Computed values

Calculations on Ga<sub>9</sub>Pt<sub>3</sub>Y<sub>2</sub> [#15] with r²SCAN yield an electronic density of states N(E<sub>F</sub>) with SO coupling of 0.44 per eV per atom.